First-principles data

Task: estimate the EV93 result for the (110) surface of Zr3Ti2Zn (P4/mmm) (4.3 Å film).
Answer: density of states within about 0.2 eV of the Fermi level 1.070 states/eV per atom

Task: estimate the PBEsol result for the (110) GaRuCrV surface (F-43m) (8.4 Å film) (remark: doubtful).
Answer: density of states within about 0.2 eV of the Fermi level 0.735 states/eV per atom, spin polarisation near the Fermi level -6.46 % and largest spin moment on one atom 2.879 μB

Task: estimate the r²SCAN+SOC result for the (11-20) epsilon-ditungsten carbide surface (10.4 Å film).
Answer: density of states within about 0.2 eV of the Fermi level 0.574 states/eV per atom

Q: What does r2SCAN give for the (110) PdY<sub>5</sub>Te<sub>4</sub> surface (I4/m) (13.4 Å film)?
A: The density of states within about 0.2 eV of the Fermi level is 0.729 states/eV per atom.

Task: estimate the PBEsol result for the (100) Co<sub>2</sub>YSi<sub>2</sub> surface (I4/mmm) (7.7 Å film).
Answer: density of states within about 0.2 eV of the Fermi level 0.805 states/eV per atom

Q: What does HSE06 give for the (100) IrFeB surface (Fdd2) (8.4 Å film)?
A: The density of states within about 0.2 eV of the Fermi level is 0.234 states/eV per atom, the spin polarisation near the Fermi level is 3.64 % and the largest spin moment on one atom is 3.265 μB.

Q: What does MS-B86bl give for the (10-10) Sn<sub>2</sub>AgPd<sub>2</sub> surface (P-3m1) (7.8 Å film)?
A: The density of states within about 0.2 eV of the Fermi level is 0.376 states/eV per atom.

Q: What does PBEsol give for the (100) Sn<sub>6</sub>Cu<sub>4</sub>AuCo surface (C2/m) (6.2 Å film)?
A: The density of states within about 0.2 eV of the Fermi level is 0.582 states/eV per atom.

Task: estimate the r2SCAN result for the (110) surface of Ti2NbSn (Ama2) (10.7 Å film).
Answer: density of states within about 0.2 eV of the Fermi level 1.225 states/eV per atom

Task: estimate the PBEsol result for the (010) surface of Y6RuRh5 (Cmmm) (14.3 Å film).
Answer: density of states within about 0.2 eV of the Fermi level 0.584 states/eV per atom

Q: What does HSE06 give for the (11-20) surface of NiAs-type ScTe (P63/mmc) (6.1 Å film)?
A: The density of states within about 0.2 eV of the Fermi level is 0.449 states/eV per atom.

Task: estimate the PBEsol result for the (11-20) HfBe<sub>2</sub> surface (P6/mmm) (11.3 Å film).
Answer: density of states within about 0.2 eV of the Fermi level 0.889 states/eV per atom

Q: What does PBEsol give for a (11-20)-oriented slab of ZnNiIrSr (about 8 Å thick, with Ru for the outermost Ir)?
A: The density of states within about 0.2 eV of the Fermi level is 0.875 states/eV per atom, the spin polarisation near the Fermi level is -22.59 % and the largest spin moment on one atom is 0.438 μB.

Task: estimate the r²SCAN+rVV10 result for Ba2Sr3Pd (Immm).
Answer: density of states within about 0.2 eV of the Fermi level 0.884 states/eV per atom

Q: What does BEEF-vdW give for the (100) Au<sub>3</sub>Ni<sub>4</sub> surface (I4/mmm) (6.9 Å film)?
A: The density of states within about 0.2 eV of the Fermi level is 1.323 states/eV per atom, the spin polarisation near the Fermi level is -71.04 % and the largest spin moment on one atom is 0.666 μB.

Task: estimate the PBEsol result for Cd2EuSb2 (0001) (P-3m1) (22.3 Å thin film) (remark: doubtful).
Answer: density of states within about 0.2 eV of the Fermi level 0.628 states/eV per atom

Q: What does PBEsol give for the (100) AlZn<sub>2</sub>Cu surface (Pmmn) (4.3 Å film)?
A: The density of states within about 0.2 eV of the Fermi level is 0.371 states/eV per atom.

Task: estimate the PBEsol result for the (110) surface of ZrRuNiIn (F-43m) (4.5 Å film).
Answer: density of states within about 0.2 eV of the Fermi level 0.559 states/eV per atom

Task: estimate the N12 result for FeHfGe (P4/nmm).
Answer: density of states within about 0.2 eV of the Fermi level 0.565 states/eV per atom

Task: estimate the HSE06 result for NiScMg (P-62m).
Answer: density of states within about 0.2 eV of the Fermi level 0.685 states/eV per atom

Task: estimate the WC result for the (010) Ga<sub>6</sub>NiCo<sub>5</sub> surface (Cmmm) (6.0 Å film).
Answer: density of states within about 0.2 eV of the Fermi level 0.788 states/eV per atom and largest spin moment on one atom 0.017 μB

Task: estimate the r²SCAN+rVV10 result for a freestanding sheet of Ni<sub>2</sub>NbTe<sub>2</sub>Se (P2<sub>1</sub>/m) (2 layers).
Answer: density of states within about 0.2 eV of the Fermi level 0.436 states/eV per atom

Task: estimate the HSE06 result for ordered Hf<sub>0.2</sub>Zr<sub>0.4</sub>Ti<sub>0.4</sub>N (I4mm).
Answer: density of states within about 0.2 eV of the Fermi level 0.328 states/eV per atom

Task: estimate the r2SCAN result for the (100) GaZnCa<sub>6</sub> surface (I4/mmm) (10.5 Å film) (remark: doubtful).
Answer: density of states within about 0.2 eV of the Fermi level 0.750 states/eV per atom

Q: What does HSE06 give for CsRbO2Cl (Cm)?
A: The density of states within about 0.2 eV of the Fermi level is 0.947 states/eV per atom.

Task: estimate the LDA result for a (110)-oriented slab of AlAg<sub>2</sub>Ti (about 8 Å thick, with Ta for the outermost Ti).
Answer: density of states within about 0.2 eV of the Fermi level 0.649 states/eV per atom

Q: What does r2SCAN give for Co<sub>2</sub>TbB<sub>2</sub> (I4/mmm) (remark: not the ground state)?
A: The density of states within about 0.2 eV of the Fermi level is 0.990 states/eV per atom, the spin polarisation near the Fermi level is -66.40 % and the largest spin moment on one atom is 5.903 μB.

Q: What does r²SCAN+D3(BJ)-ATM give for the (100) VTiO<sub>4</sub> surface (Pmma) (5.7 Å film)?
A: The density of states within about 0.2 eV of the Fermi level is 0.186 states/eV per atom and the spin polarisation near the Fermi level is 96.31 %.

Task: estimate the PBEsol result for Au<sub>2</sub>CaSr<sub>2</sub> (P4/mbm).
Answer: density of states within about 0.2 eV of the Fermi level 0.607 states/eV per atom, shear modulus (Hill average) 16.73 GPa, Young's modulus (Hill average) 44.02 GPa, elastic constant C11 58.86 GPa, elastic constant C12 26.11 GPa and elastic constant C13 33.91 GPa

Q: What does PBEsol give for the (10-10) surface of La3ZnIn2 (P-3m1) (4.7 Å film)?
A: The density of states within about 0.2 eV of the Fermi level is 1.089 states/eV per atom.

Task: estimate the HSE12s result for RuNb<sub>7</sub> (I4/mmm).
Answer: density of states within about 0.2 eV of the Fermi level 0.738 states/eV per atom

Task: estimate the PBEsol result for the (110) surface of Sc3PdAg2 (P4/mmm) (9.4 Å film).
Answer: density of states within about 0.2 eV of the Fermi level 0.974 states/eV per atom